Calculated properties

## CuNpSbO (P4/nmm, #129)
PBEsol+SOC results
net spin moment: 0.72 Bohr magnetons per atom

## CoRuSi (P4/nmm, #129), +3% (001) biaxial strain
GGA-PBEsol results
net spin moment: 0.32 Bohr magnetons per atom

## Mo2V2FeCoGa2 (P-4m2), on the lattice of Mo2Mn2FeCoGa2
r²SCAN results
remark: doubtful
net spin moment: 0.42 Bohr magnetons per atom

## RuBiF6 (R-3, #148)
GGA-PBEsol results
net spin moment: 0.12 Bohr magnetons per atom

## MnMg2Se3 (Imm2, #44), pressurized to 4 GPa
GGA-PBEsol results
net spin moment: 0.83 Bohr magnetons per atom

## Ni2NpSi2 (I4/mmm, #139), +0.75% (110) biaxial strain
GGA-PBEsol results
net spin moment: 0.00 Bohr magnetons per atom

## Al4CoIr5 (P4/mmm, #123)
vdW-DF-C09 results
net spin moment: 0.28 Bohr magnetons per atom

## NiMo4Cr (P3m1, #156), cell parameters taken from WMo4Ni
r²SCAN results
remark: doubtful: the run may have ended in a false, metastable or unconverged electronic or spin state
net spin moment: 0.00 Bohr magnetons per atom

## Cu2BiMnSe4 (I-42m), on the lattice of Cu2InMnSe4
HSE results
net spin moment: 0.50 Bohr magnetons per atom

## PdNiPt10 (P2/m, #10)
HSE results
net spin moment: 0.34 Bohr magnetons per atom

## Rb2MnBr4 (Fmmm), -2% uniaxial strain along [001]
BLYP results
net spin moment: 0.00 Bohr magnetons per atom

## HgCrO2 (R-3m, #166), ↑↑↓↓ spin order
LDA (VWN) results
net spin moment: 0.00 Bohr magnetons per atom